Calculated properties

Formula & Symmetry & Theory & Result & measured \\
\hline
Cr$_{3}$WV$_{4}$ & Pmmm & r²SCAN & μ_W 0.12 μB & - \\
Cu$_{2}$RhZr$_{3}$ & P4/mmm & r²SCAN & μ_Cu 0.05 μB & - \\
CsCl-type iron rhodium & - & r²SCAN & μ_Fe 3.43 μB; μ_Rh 1.10 μB & ordered moment = 3.1 μB (ordered, for Fe, ferromagnetic phase, approximate), ordered moment = 0.9 μB (CsCl type, for Rh, ferromagnetic phase, neutron diffraction) \\
Y5AlSn2 & I4/mcm & r²SCAN & μ_Al 0.05 μB & - \\
Ni$_{14}$MoTa & P4/mmm & r²SCAN & μ_Ta -0.06 μB; μ_Mo -0.05 μB & - \\
CrInBaF$_{6}$ & P3m1 & r²SCAN+U & μ_Cr 2.40 μB & - \\
C$_{10}$H$_{6}$Br$_{2}$Cl$_{2}$CuI$_{2}$N$_{2}$ & C2/c & r²SCAN+rVV10 & μ_Cu 0.59 μB; μ_N 0.05 μB; μ_Cl 0.08 μB & - \\
BiEu$_{2}$K$_{2}$Sb & P4mm & r²SCAN+rVV10 & μ_Eu 6.91 μB; μ_Bi -0.07 μB; μ_Sb -0.07 μB & - \\